DFT results

Pd vacancy (V_Pd) in amorphous Pd$_{78}$Cu$_6$Si$_{16}$, mean over sites by PBEsol on r2SCAN geometries (remark: not checked against measurements; a learned potential made the glass; sites were chosen for an easy hop of the host's atom) → activation barrier for an adjacent Pd atom to fill the vacancy 0.37 eV